crystal	symmetry	functional	atomic volume [Å³/atom]
ZnIn4Sb4S	R3m	DFT-PBEsol	31.8